First-principles data

r²SCAN gives the (001) stannite Cu₂GeSe₄Zn surface in No. 121 (remark: on (001), O next to Cu, H to Se) a DFT-r2SCAN reaction barrier for H₂O dissociation starting from the free molecule and clean surface of 1.49 eV and a r2SCAN transition-state energy for H₂O dissociation of 1.49 eV. r²SCAN gives the (010) orthorhombic C₃NbTi₂ surface in No. 62 (remark: on (010), with the saddle 0.06 eV below the gas) a DFT-r2SCAN reaction barrier for H₂O dissociation starting from the free molecule and clean surface of 0.00 eV. r²SCAN gives the (112) monoclinic N₂Zr₅ surface in No. 15 (remark: on (112), with the saddle 0.99 eV below the gas) a DFT-r2SCAN reaction barrier for H₂O dissociation starting from the free molecule and clean surface of 0.00 eV. r²SCAN predicts that the (103) orthorhombic AsS₂Y₃ surface in No. 71 (remark: on (103), with the saddle 0.03 eV below the gas) has a DFT-r2SCAN reaction barrier for H₂O dissociation starting from the free molecule and clean surface of 0.00 eV. r²SCAN predicts that the (110) cubic Co₄Ga₃Ti surface in No. 229 (remark: on the TiCo2Ga side of (110), with the saddle 0.51 eV below the gas) has a DFT-r2SCAN reaction barrier for H₂O dissociation starting from the free molecule and clean surface of 0.00 eV. r²SCAN gives the (210) orthorhombic GeRhZr surface in No. 62 (remark: on (210), with the saddle 0.43 eV below the gas) a DFT-r2SCAN reaction barrier for H₂O dissociation starting from the free molecule and clean surface of 0.00 eV. r²SCAN predicts that the (130) surface of V4GaC2 in Cmcm (remark: on (130), with the saddle 0.42 eV below the gas) has a DFT-r2SCAN reaction barrier for H₂O dissociation starting from the free molecule and clean surface of 0.00 eV. r²SCAN gives the (112̄2) trigonal Hf₆N surface in No. 163 (remark: on (11−22), with the saddle 0.88 eV below the gas) a DFT-r2SCAN reaction barrier for H₂O dissociation starting from the free molecule and clean surface of 0.00 eV. the study of a molecule's splitting in DFT (r²SCAN, on a path from the gas that only a learned potential relaxed) predicts that the (0001) surface of Zr2SnN in P63/mmc (remark: on the Zr side of (0001)) has a DFT-r2SCAN reaction barrier for H₂O dissociation starting from the free molecule and clean surface of 0.00 eV. r²SCAN predicts that the (010) surface of La2Co3 in Cmce (remark: on (010), with the saddle 0.62 eV below the gas) has a DFT-r2SCAN reaction barrier for H₂O dissociation starting from the free molecule and clean surface of 0.00 eV. r²SCAN predicts that the (012) monoclinic ordered NiGe₀.₂₅Si₀.₇₅ surface in No. 11 (remark: on (012), with the saddle 0.16 eV below the gas) has a DFT-r2SCAN reaction barrier for H₂O dissociation starting from the free molecule and clean surface of 0.00 eV. r²SCAN predicts that the (112̄0) rhombohedral Mo₂TaTi₂ surface in No. 166 (remark: on (11−20), with the saddle 0.74 eV below the gas) has a DFT-r2SCAN reaction barrier for H₂O dissociation starting from the free molecule and clean surface of 0.00 eV. r²SCAN predicts that the (213) tetragonal GeSi₂Ta₅ surface in No. 140 (remark: on (213), with the saddle 0.96 eV below the gas) has a DFT-r2SCAN reaction barrier for H₂O dissociation starting from the free molecule and clean surface of 0.00 eV. r²SCAN predicts that the (001) tetragonal BBaGa₂Ru₂ surface in No. 123 (remark: on (001), with the saddle 0.18 eV below the gas) has a DFT-r2SCAN reaction barrier for H₂O dissociation starting from the free molecule and clean surface of 0.00 eV. r²SCAN predicts that the (111) orthorhombic HfIrZr surface in No. 69 (remark: on (111), with the saddle 0.94 eV below the gas) has a DFT-r2SCAN reaction barrier for H₂O dissociation starting from the free molecule and clean surface of 0.00 eV. r²SCAN gives the (210) orthorhombic Hf₂Sn surface in No. 62 (remark: on (210), with the saddle 0.63 eV below the gas) a DFT-r2SCAN reaction barrier for H₂O dissociation starting from the free molecule and clean surface of 0.00 eV. r²SCAN predicts that the (101) surface of Sc3AsS in Pnma (remark: on (101), with the saddle 0.94 eV below the gas) has a DFT-r2SCAN reaction barrier for H₂O dissociation starting from the free molecule and clean surface of 0.00 eV. r²SCAN predicts that the (121) orthorhombic Ge₄Li₄Pr₃ surface in No. 71 (remark: on (121), with the saddle 0.72 eV below the gas) has a DFT-r2SCAN reaction barrier for H₂O dissociation starting from the free molecule and clean surface of 0.00 eV. r²SCAN predicts that the (101̄0) hexagonal Hf₅NiSn₃ surface in No. 193 (remark: on (10−10), with the saddle 0.53 eV below the gas) has a DFT-r2SCAN reaction barrier for H₂O dissociation starting from the free molecule and clean surface of 0.00 eV. r²SCAN gives the (01-12) surface of Zr3N2 in R-3c (remark: on (01−12), with the saddle 0.78 eV below the gas) a DFT-r2SCAN reaction barrier for H₂O dissociation starting from the free molecule and clean surface of 0.00 eV. the study of a molecule's splitting in DFT (r²SCAN, on a path from the gas that only a learned potential relaxed) gives the (010) orthorhombic MoRhTi₃ surface in No. 63 (remark: on (010)) a DFT-r2SCAN reaction barrier for H₂O dissociation starting from the free molecule and clean surface of 0.00 eV.